DFT results

ZrO2(-111) (monoclinic, clean surface), etch step ClF3(g) → ClF2 (on 1 O) + F (on 1 Zr) (ClF3 breaking its Cl-F bond), 1.33 nm² cell by HSE06-D3(BJ)//r2SCAN+rVV10 (remark: not checked against measurements; a barrierless path may exist; other bonds change too) => kinetic barrier from the starting point of the reaction pathway 0.07 eV, transition-state energy relative to the separated reactants -1.28 eV, reverse activation energy 0.18 eV, overall activation energy (maximum energy increase from any state to any subsequent state) 0.10 eV
a-InGaZnO (In:Ga:Zn = 3:1:1), In atom (bonded to 6 O at 2.10 to 2.33 Å), defect-free, quenched sample 8 by LAK on r2SCAN geometries (remark: such values missed their lab check, which had only other elements; a learned potential made the glass; the sign means little, as η is near 1) => ¹¹⁵In nuclear quadrupole coupling constant (C_Q) -229 MHz
amorphous In-Ga-Zn oxide (In:Ga:Zn = 2:1:3), Zn atom (bonded to 5 O; 3.39 Å from the defect) at an O vacancy holding one H (charge +1; as H on metal; the missing O was bonded to 2 In and 1 Ga; nearest metals In at 2.1 Å, In at 2.3 Å, Ga at 2.7 Å, Zn at 3.0 Å and Ga at 3.2 Å) by LAK on r2SCAN geometries (remark: such values missed their lab check; a learned potential made the glass; includes a lasting rearrangement of the glass) => ⁶⁷Zn C_Q 11.1 MHz
normal spinel magnesium aluminum oxide, Pd(Al) by r2SCAN => Bader charge of the Pd atom in charge state +1 1.47 e, Bader charge of the Pd atom in charge state 0 1.21 e, Bader charge of the Pd atom in charge state -1 0.94 e, Bader charge of the Pd atom in charge state -2 0.45 e, Bader charge of the Pd atom in charge state -3 -0.24 e
TaN (space group P-6m2), I migration by the interstitial mechanism, at rest I takes a site of N and pushes that atom out, in the fastest direction, within the (001) plane by RPBE + harmonic transition-state theory on rescaled r2SCAN geometries and vibrations (remark: not checked against measurements; the small cell strains the interstitial, raising its energy; the small cell strains the saddle, raising its energy; one saddle of the network is mostly a move of host atoms, with an assumed prefactor; a lower path may have been missed; most of the impurity would be trapped at vacancies, so a measured diffusivity would be lower) => log10 diffusivity (m²/s, T = 100 °C) -77.1, log10 diffusivity (m²/s, T = 400 °C) -45.7, log10 diffusivity (m²/s, T = 800 °C) -31.2, activation energy for diffusion from the Arrhenius slope at 400 °C 5.20 eV, base-10 logarithm of the Arrhenius prefactor for diffusion in m²/s at 400 °C -6.8
gas-phase ligand-exchange reaction MoF5 + Zn(C2H5)2 → Mo(C2H5)F4 + Zn(C2H5)F by ωB97X-D3(BJ) => ΔSr(T = 298 K, P = 1 bar) -8.4 J/(mol K)
amorphous Ga2O3, O atom (bonded to 3 Ga at 1.80 to 1.99 Å), defect-free, quenched sample 7 by r2SCAN with semicore states (remark: such values missed their lab check; a learned potential made the glass) => electric quadrupole coupling constant C_Q of the O-17 nucleus 3.87 MHz
paraguanajuatite (bismuth(III) selenide), substitutional vanadium impurity at the bismuth site by DD-RSH-CAM => nearest-neighbour V–Se distance, charge state 0 2.62 Å, off-center distance of the V dopant, charge state 0 0.29 Å, nearest-neighbour V–Se distance, charge state -1 2.71 Å, off-center distance of the V dopant, charge state -1 0.24 Å
boundary diffusion of Si along the Σ5 (001) TGB in face-centered cubic Rh by r2SCAN (remark: this method missed its lab check) => relative energy of substitutional Si, referenced to the most stable Si state there 0.00 eV, energy of the Si_Rh–v_Rh pair above the most favourable Si configuration there 1.09 eV, energy difference between the Si interstitial or interstitialcy and the most stable state of Si there 0.48 eV
saddle point on the gas-phase oxygen-transfer path from RhCl(PF3)2 + N2O to RhOCl(PF3)2 + N2, singlet path by ωB97X-D3(BJ) (remark: spin-contaminated) => modulus of the imaginary frequency ω‡ 1100 cm⁻¹, bond length d_Rh–N of the additional bond between the two reacting species 3.01 Å, Mayer bond order of the extra rhodium–nitrogen bond connecting the two reactant fragments 0.15, Hirshfeld fragment charge (first reactant) 0.10 e, magnitude of the net spin population on the first reactant's atoms 0.46
a-Ga-Zn-O (cation ratio Ga:Zn = 5:1), O atom (bonded to 3 Ga; 3.00 Å from the defect) at an O vacancy holding one H (charge +1; as H on metal; the missing O was bonded to 3 Ga; nearest metals Ga at 1.7 Å, Ga at 1.8 Å, Ga at 2.6 Å, Ga at 3.3 Å and Ga at 3.4 Å) by LAK on r2SCAN geometries (remark: such values missed their lab check; a learned potential made the glass; includes a lasting rearrangement of the glass) => electric quadrupole coupling constant C_Q of the O-17 nucleus -2.37 MHz
iridium substituted for aluminum at the coincidence interface of IrAl(110) and oxygen-terminated alpha-quartz SiO2(0001), substituting on the most open Al site, one antisite atom per 1.27 nm², matched at 10:6 surface cells, rotated by 0°, SiO2 strained by 1.4% and -0.6% by r2SCAN (remark: not checked against measurements; an idealized interface, with no sites tried inside the SiO2; the partner has distorted; the host has moments that may be an artifact) => solute binding energy relative to a substitutional site in bulk IrAl, negative if bound -0.79 eV